DFT results

Formula  Symmetry  System  Method  Remark  Result
Y3ScAl4O12  Pm  -  r²SCAN  -  hole effective mass (harmonic mean over directions) 1.130 m_0; G_VRH 124.7 GPa; Young's modulus E in the Hill approximation 313.5 GPa; formation energy referenced to the Pnma phases of ScAlO3 and YAlO3 13.14 meV per atom; Poisson's ratio (Voigt–Reuss–Hill average) 0.257; longitudinal sound speed in the polycrystalline material 8.654 km/s
Ni3Ge4  C2/m  (001) surface, 14.0 Å film  DFT-LDA  -  electronic DOS in a window of about ±0.2 eV centered on the Fermi energy 0.544 states/eV per atom
NbN  P-62m  tantalum at the niobium position (3-fold site), 1 in 18  OFR2  doubtful: it includes the strain energy of another functional's geometry  substitution energy 0.04 eV
BaCu2Si  Pmmn  -  r²SCAN  -  unit-cell parameter a 4.190 Å; unit-cell edge length b 6.626 Å; c-axis lattice parameter 6.084 Å